Task: estimate the DFT (PBEsol) result for MgLaAuGe2 (space group I-4m2).
Answer: bulk modulus B 83 GPa

Task: estimate the HSE06+D3(BJ) result for I₈BrCl₃ (space group P1, No. 1).
Answer: bulk modulus B 9 GPa

Q: What does DFT (PBEsol) give for Ta2Ru3In (space group P4/mmm)?
A: The bulk modulus B is 230 GPa.

Task: estimate the DFT (PBEsol) result for Ta3C2 (space group R-3c).
Answer: bulk modulus B 299 GPa

Q: What does DFT (PBEsol) give for ZrTiPdPtSi2 (space group I212121)?
A: The bulk modulus B is 163 GPa.

Q: What does rVV10 give for Hf₃S₂Se₃Te (space group P3m1, No. 156)?
A: The bulk modulus B is 35 GPa.

Task: estimate the PET-OMAD-S (machine-learned potential) result for ZrTi₄MoN₆ (space group P3m1, No. 156).
Answer: bulk modulus B 266 GPa

Task: estimate the DFT (PBEsol) result for Al5N4As (space group Imm2).
Answer: bulk modulus B 128 GPa